| Compound | Case | Theory | Remark | avg. effective CN of Ta | Average Ta bond length [Å] | Average Bader charge on the tantalum atoms [e] | Mean number of cations bound to NH2 | Mean bond length of NH2 [Å] | Mean Bader charge of NH2 [e] |
|---|---|---|---|---|---|---|---|---|---|
| free-standing HfO₂ slab (parent phase: polar orthorhombic Pca21, orientation: (001), cation layers: 6) | polar axis c, 1×2 cell, with 2 × (OH⁻ added on the positive face and H⁺ added on the negative face), doped with 1 Ta for Hf and 1 N for O per 52 Å² cell, dopants in the outermost cation layer at the polarization's positive face | r2SCAN+rVV10 | not checked against measurements; includes a lasting rearrangement of the host | 5.6 | 1.990 | 2.90 | 2 | 2.23 | -0.56 |